Simulation summary

1. monoclinic selenium(IV) fluoride (space group P2_1), P = 0.5 GPa: HSE06+D3(BJ) (remark: doubtful: it relaxed to a cell whose proportions differ from the given one's by over 8%) computed band-gap energy 6.52 eV
2. scheelite-type zirconium(IV) silicate: GW (G0W0 from PBE) computed band-gap energy 6.19 eV [measured: ZrSiO4 (body-centred tetragonal, I41/amd): band gap 6.5 eV (approximate experimental value)]
3. hexagonal Ti4C2SbTe (space group P-6m2), keeping the Hf4C2SbTe lattice: DFT (r2SCAN) (remark: doubtful: the average over energy may be far from the value at the Fermi level itself, and can even change the other way) N(E) within ~0.2 eV of E_F 0.610 states/eV per atom
4. cubic TiRu2Nb (space group Fm-3m): AM05+SOC atomic volume 14.8 Å3/atom
5. triclinic PtBaS6 (space group P-1): hybrid DFT (HSE06) formation energy from the elements -0.69 eV/atom
6. trigonal Zn2Cd4Se5Te (space group P3m1), P = 0.5 GPa: N12 atomic volume 27.2 Å3/atom
7. hexagonal Al3ScC3 (space group P6_3/mmc): DFT (r2SCAN) (remark: without LO-TO splitting) highest Γ-point phonon frequency 836 cm-1
8. tetragonal MnBaP (space group P4/nmm): HSEsol (remark: doubtful: it relaxed to a cell whose proportions differ from the given one's by over 8%; without LO-TO splitting) highest Γ-point phonon frequency 270 cm-1